With PBEsol, we obtain for Sr$_2$AgSn in P2$_1$/m, no. 11 a Debye temperature Θ$_D$ from the average sound velocity of 187.1 K.
Calculations on Gd2Cu2In in P4/mbm with r2SCAN yield a Debye temperature Θ$_D$ from the average sound velocity of 245.7 K.
With PBEsol, we obtain for anti-Ruddlesden–Popper Ca$_4$As$_2$O in I4/mmm, no. 139 a Debye temperature Θ$_D$ from the average sound velocity of 415.2 K.
Calculations on Ta$_2$Si in I4/mmm, no. 139 with r2SCAN yield a Debye temperature Θ$_D$ from the average sound velocity of 360.8 K.
Calculations on Ca2BiTaO6 in C2/m with MACE-MPA-0 (machine-learned potential) yield a Debye temperature Θ$_D$ from the average sound velocity of 385.7 K.
With PBEsol, we obtain for BaPb in P$\bar{1}$, no. 2 (remark: doubtful: it relaxed to a cell whose proportions differ from the given one's by over 8%) a Debye temperature Θ$_D$ from the average sound velocity of 147.0 K.
With r2SCAN, we obtain for Pb$_2$CdSnSe$_4$ in R$\bar{3}$m, no. 166 a Debye temperature Θ$_D$ from the average sound velocity of 199.7 K.
Calculations on In$_6$AsSb$_5$ in Pmm2, no. 25 with PET-OMat-S (machine-learned potential) yield a Debye temperature Θ$_D$ from the average sound velocity of 188.2 K.
With PBEsol, we obtain for TiSe in P$\bar{6}$m2, no. 187 a Debye temperature Θ$_D$ from the average sound velocity of 487.7 K.
Calculations on Ba$_2$GaNbO$_6$ in Fm$\bar{3}$m, no. 225 with PBEsol yield a Debye temperature Θ$_D$ from the average sound velocity of 512.8 K.
With r2SCAN, we obtain for SrAgO$_2$ in P4/mmm, no. 123 a Debye temperature Θ$_D$ from the average sound velocity of 391.5 K.
With HSEsol, we obtain for HfNi$_2$Zn in P4/mmm, no. 123 a Debye temperature Θ$_D$ from the average sound velocity of 319.9 K.
With HSE06, we obtain for AgAuNiIn in P3m1, no. 156 a Debye temperature Θ$_D$ from the average sound velocity of 194.3 K.
With LDA, we obtain for LiCuHgSiS$_4$ in I$\bar{4}$, no. 82 a Debye temperature Θ$_D$ from the average sound velocity of 278.4 K.
Measurements on CdTe (cubic, F-43m) find a Debye temperature of 160 K. Calculations on CdTe in Pnma with r2SCAN+D3(BJ) yield a Debye temperature Θ$_D$ from the average sound velocity of 133.2 K.
With PET-MAD-S 1.6 (machine-learned potential), we obtain for B$_3$AlP$_3$As in Pmm2, no. 25 a Debye temperature Θ$_D$ from the average sound velocity of 731.2 K.